Simulation summary

Within r2SCAN + SOC, triclinic C$_{22}$H$_{22}$Cl$_2$S$_2$ (P$\bar{1}$) is found to have an electronic band gap at the r2SCAN+SOC level of 2.65 eV.